We ran HSE06+D3 on Zn$_{2}$H$_{3}$BF$_{4}$ (No. 31) and found that its net magnetic moment is 0.00 μB/atom. When RhScH$_{3}$ (No. 63) is calculated with GGA-PBEsol, the net magnetic moment is 0.00 μB/atom. When CoLaGeH (No. 129) is calculated with r²SCAN, the net magnetic moment is 0.00 μB/atom. We ran r2SCAN+rVV10 on CeCa$_{2}$O$_{2}$F$_{4}$ (No. 164) and found that its net magnetic moment is 0.00 μB/atom.